Calculated properties

monoclinic Ba2O9SrTi3 (Cm, No. 8), biaxial ε∥ = -0.5%, (001) plane by DFT-r2SCAN → average electron effective mass 0.83 m0
CuO, two-dimensional (2D) nanosheet, uniaxial ΔL/L0 = +2.4% along the in-plane direction orthogonal to a shortest lattice vector by revPBE → electronic density of states near the Fermi level (within about 0.2 eV) 0.445 states/eV per atom